crystal  case  functional  remark  result
excess carbon atom in a-TaC  single model, ground-state site, Ta neighbours (2.13, 2.15, 2.19, 2.20, 2.36 Å), ZPE not included  r2SCAN  not checked against measurements; the glass itself settled at a site, which makes this unsure; a cell of the glass isn't fully settled; a most stable site has a host atom moved to another place, and a lower one may have been missed; a learned potential made the glass  E_sol per atom at the most stable site, diamond reference -1.05 eV
an extra O atom in amorphous Ni55W45  in one cell, at the most stable site, with nearby atoms W 2.07, W 2.07, Ni 2.09, W 2.09, W 2.23 Å away, without zero-point energy  RPBE on rescaled r²SCAN geometries  not checked against measurements; the glass itself settled at a site, which makes this unsure; a most stable site has a host atom moved to another place, and a lower one may have been missed; a learned potential made the glass  solution energy per atom at the energetically most favourable site, relative to spin-triplet O₂(g) -1.61 eV
excess oxygen atom in a-Zr₄₁Si₁₁N₄₈  in one cell, at the most stable site, with nearby atoms Si 1.71, Zr 2.16, Zr 2.17 Å away, without zero-point energy  RPBE on rescaled r²SCAN geometries  not checked against measurements; the glass itself settled at a site, which makes this unsure; a site's energy may be too low, if the glass itself settled; a most stable site has a host atom moved to another place, and a lower one may have been missed; a learned potential made the glass  solution energy per atom at the energetically most favourable site, relative to spin-triplet O₂(g) -4.87 eV
excess oxygen atom in a-W₂N  one simulation cell, energetically preferred site, four W atoms at 2.03, 2.03, 2.10 and 2.35 Å, ZPE neglected  r2SCAN  not checked against measurements; a cell of the glass isn't fully settled; a most stable site has a host atom moved to another place, and a lower one may have been missed; a learned potential made the glass  solution energy per atom at the energetically most favourable site, relative to spin-triplet O₂(g) -2.99 eV